Calculated properties

| formula | symmetry | theory | remark | mixing energy relative to NiAg2Cu5 and PtAg2Cu5 in the R3m structure [meV per atom] |
|---|---|---|---|---|
| monoclinic NiPtAg4Cu10 | Pm | BLYP | doubtful: it includes the strain energy of another functional's geometry | -9.111 |